Simulation summary

crystal	symmetry	functional	magnetic moment [μB/atom]
Ti₃WC₄	R3̄m, no. 166	DFT-r2SCAN	0.0
rubidium metaborate (RbBO₂)	R3̄m, no. 166	DFT-r2SCAN	0.0
ScIr₇	Fm3̄m, no. 225	DFT-r2SCAN	0.0
Zr3Ti3RuBi2	P-62m	DFT-r2SCAN	0.0